Simulation summary

Task: estimate the DD-RSH-CAM result for a hafnium interstitial in ordered Hf0.5Zr0.5O2 [P-1, #2] (remark: further charges may be stable).
Answer: transition level ε(4+/3+) measured from the VBM 3.81 eV, transition level ε(4+/3+) measured down from the CBM 2.70 eV, transition level ε(3+/2+) measured from the VBM 4.48 eV, transition level ε(3+/2+) measured down from the CBM 2.03 eV, transition level ε(2+/+) measured from the VBM 4.73 eV and transition level ε(2+/+) measured down from the CBM 1.78 eV

Task: estimate the r²SCAN with HSE06 band edges result for interstitial S in AgGaS2 [Pna21].
Answer: transition level ε(2+/+) measured from the VBM 0.08 eV, transition level ε(2+/+) measured down from the CBM 2.30 eV, transition level ε(+/0) measured from the VBM 0.67 eV, transition level ε(+/0) measured down from the CBM 1.71 eV, transition level ε(0/2-) measured from the VBM 2.18 eV and transition level ε(0/2-) measured down from the CBM 0.20 eV

Q: What does r²SCAN+rVV10 with HSE06 band edges give for a calcium-on-yttrium antisite in Br6CaLiY [P-31c, #163] (remark: further charges may be stable)?
A: The transition level ε(0/-) measured from the VBM is 1.35 eV and the transition level ε(0/-) measured down from the CBM is 3.86 eV.

Q: What does HSE06 give for Mo on S's site in 2H-MoS2 [P63/mmc]?
A: The transition level ε(+/0) measured from the VBM is 0.94 eV and the transition level ε(+/0) measured down from the CBM is 0.53 eV.

Q: What does r²SCAN+rVV10 with HSE06 band edges give for carbon incorporated on the arsenic sublattice in ordered GaSb0.25As0.75 [P-43m, #215]?
A: The transition level ε(0/-) measured from the VBM is 0.03 eV and the transition level ε(0/-) measured down from the CBM is 0.80 eV.

Q: What does r²SCAN+rVV10 with HSE06 band edges give for a tellurium vacancy in ordered CdTe0.5Se0.5 [P-4m2, #115] (remark: further charges may be stable)?
A: The transition level ε(2+/0) measured from the VBM is 0.73 eV and the transition level ε(2+/0) measured down from the CBM is 0.62 eV.

Q: What does r²SCAN with HSE06 band edges give for F on S's site in Cu2CdSnSe3S [Cm]?
A: The transition level ε(+/0) measured from the VBM is 0.73 eV and the transition level ε(+/0) measured down from the CBM is 0.01 eV.

Task: estimate the r²SCAN+rVV10 with HSE06 band edges result for selenium incorporated on the phosphorus sublattice in P4Sr3 [Fdd2, #43] (16b site (0.09, 0.17, 0.99)).
Answer: transition level ε(+/0) measured from the VBM 0.58 eV, transition level ε(+/0) measured down from the CBM 0.91 eV, transition level ε(0/-) measured from the VBM 1.00 eV and transition level ε(0/-) measured down from the CBM 0.50 eV

Task: estimate the r²SCAN+rVV10 with HSE06 band edges result for magnesium incorporated on the bismuth sublattice in bismuthinite (Bi2S3) (4c site (0.34, 0.25, 0.97)).
Answer: transition level ε(+/-) measured from the VBM 0.64 eV and transition level ε(+/-) measured down from the CBM 1.35 eV

Task: estimate the HSE06 result for a fluorine vacancy in BaF7P [P-1, #2] (Wyckoff site 2i, x = 0.28, y = 0.59, z = 0.59).
Answer: transition level ε(+/-) measured from the VBM 5.34 eV and transition level ε(+/-) measured down from the CBM 3.34 eV

Task: estimate the r2SCAN result for Ge on Y's site next to a vacancy of Y in cubic Y2O3 [Ia-3] (remark: the host may rearrange around Ge_Y–v_Y(+1)).
Answer: transition level ε(+/2-) measured from the VBM 0.95 eV

Task: estimate the r²SCAN+rVV10 with HSE06 band edges result for interstitial H in Sr2GaSiP [P21/m].
Answer: transition level ε(+/-) measured from the VBM 0.30 eV and transition level ε(+/-) measured down from the CBM 0.14 eV